Calculated properties

ωB97X-D3(BJ) run on gaseous TiCp(NMe2)3⁻, doublet, anion of: (cyclopentadienyl)tris(dimethylamido)titanium finished: energy of zero-point vibrations = 8.885 eV
r2SCAN+rVV10 run on polar orthorhombic (Pca21) Hf0.5Zr0.5O2 with Ti on 12.5% of the cation sites, (001) film at 0% biaxial strain, one quasi-random Hf14Zr14Ti4O64 cell (remark: not checked against measurements) finished: mean static k value at fixed strain = 27.8, out-of-plane static dielectric constant at fixed strain = 30.4, mean electronic dielectric constant = 5.14, ε11^S (static, a = long axis) = 22.9, static dielectric tensor component ε22 at constant strain = 30.0, clamped static relative permittivity along the polar axis c = 30.4
ωB97M-V//ωB97X-D3(BJ) run on gaseous CrOCl3⁺, cation of: trichlorooxochromium finished: 2S+1 (ground state) = 1
r2SCAN+rVV10 run on initially bare anatase TiO2(101), after replacing 0.9 O per nm² by 2 Cl each, 1.16 nm² cell (remark: from a provisional projection) finished: ⟨ICOHP⟩ of Cl–Ti bonds, added Cl bound to 2 Ti = -2.77 eV, ICOBI-derived mean bond order of Cl–Ti bonds formed by added Cl having 2 Ti in the first coordination shell = 0.50